Simulation summary

BaIrZnIn2 in P4/mmm, 193Ir Mössbauer spectrum
functional: r²SCAN
Ir isomer shift δ (vs. Ir metal): -0.16 mm/s

rhombohedral LaSe2Y in R-3m, #166
functional: r²SCAN+rVV10
wavelength of the reflectance dip: 400 nm
R at the reflectance dip: 7 %

KAcS2 in R-3m
functional: r²SCAN+rVV10
mean atomic volume: 30.7 Å^3/atom

triclinic MoO6Zr2 in P-1, #2
functional: GW (G0W0@r²SCAN)
calculated minimum direct band gap: 1.20 eV
calculated band gap with SOC: 1.17 eV
energy separation between the spin-up and spin-down valence band maxima: 2.47 eV
CBM splitting between the two spin channels: 0.28 eV
quasi-particle pole strength at the valence band top: 0.70
Z(CBM): 0.70